First-principles data

Compound & Functional & Remark & Result \\
\hline
amorphous LaScHfOx (La:Sc:Hf = 39:39:22) & r2SCAN with HSE06's shift & a learned potential made the glass & calculated Tauc gap 5.45 eV; refractive index at 633 nm 2.068 \\
amorphous Hf-Y-Al-O-N (cation ratio Hf:Y:Al = 63:23:14, N/(N+O) = 0.41) & r2SCAN meta-GGA & a learned potential made the glass & static dielectric constant 21.9 \\
amorphous Si-Zr-O-N (cation ratio Si:Zr = 93:7, N/(N+O) = 0.45) & r2SCAN+rVV10 & a learned potential made the glass & density 2.954 g/cm³; Young's modulus 155 GPa; mean coordination of the cations 4.12; mean bond length 1.729 Å; formation energy -2.05 eV/atom \\
amorphous Ge–Sb–Se–S (27 at.% Ge, 13 at.% Sb, 40 at.% Se and 20 at.% S) & r2SCAN+rVV10 & a learned potential made the glass & density 4.264 g/cm³; Young's modulus 21.6 GPa; mean coordination 2.68; mean bond length 2.425 Å; formation energy -0.200 eV/atom \\
amorphous As23Ge11Se66 & r2SCAN+rVV10 & a learned potential made the glass & density 4.310 g/cm³; Young's modulus 13.9 GPa; mean coordination 2.45; mean bond length 2.404 Å; formation energy -0.0832 eV/atom \\
amorphous Ge–As–Te (9 at.% Ge, 26 at.% As and 65 at.% Te) & r2SCAN with HSE06's shift & a learned potential made the glass; this method failed a lab check: Tauc gap, between like materials & calculated Tauc gap 0.656 eV \\
amorphous Y70Ba30 oxide & r2SCAN+rVV10 & a learned potential made the glass & density 5.186 g/cm³; Young's modulus 80.2 GPa; mean coordination of the cations 5.91; mean bond length 2.415 Å; formation energy -3.54 eV/atom \\
amorphous Co–Y–P (65 at.% Co, 11 at.% Y and 24 at.% P) & r2SCAN meta-GGA & a learned potential made the glass & density 7.164 g/cm³; mean coordination 11.5; mean bond length 2.602 Å; formation energy -0.361 eV/atom \\
amorphous Si37Ge11Se39Te13 & r2SCAN with HSE06's shift & a learned potential made the glass & refractive index at 1550 nm 2.743 \\
amorphous Sn–Ge–Se (10 at.% Sn, 16 at.% Ge and 74 at.% Se) & r2SCAN with HSE06's shift & a learned potential made the glass; this method failed a lab check: Tauc gap, between like materials & calculated Tauc gap 1.62 eV \\
amorphous ZrTaOx (Zr:Ta = 89:11) & r2SCAN meta-GGA & a learned potential made the glass & static dielectric constant 23.5 \\
amorphous SiMgYOx (Si:Mg:Y = 58:33:9) & r2SCAN meta-GGA & a learned potential made the glass & static dielectric constant 6.79 \\
amorphous Al-Y-Hf-O-N (cation ratio Al:Y:Hf = 57:33:10, N/(N+O) = 0.41) & r2SCAN+rVV10 & a learned potential made the glass & density 4.710 g/cm³; Young's modulus 145 GPa; mean coordination of the cations 4.95; mean bond length 2.077 Å; formation energy -2.64 eV/atom \\
amorphous Ge–Te–Se (45 at.% Ge, 17 at.% Te and 38 at.% Se) & r2SCAN+rVV10 & a learned potential made the glass & density 4.925 g/cm³; Young's modulus 26.1 GPa; mean coordination 2.88; mean bond length 2.534 Å; formation energy -0.0879 eV/atom \\
amorphous Si0.712C0.288:H (34 at.% H, ρ = 2.219 g/cm³) & r2SCAN with HSE06's shift & a learned potential made the glass; this method failed a lab check: refractive index & refractive index at 633 nm 3.039 \\
amorphous Si84Y16 oxide & r2SCAN meta-GGA & a learned potential made the glass & static dielectric constant 5.69 \\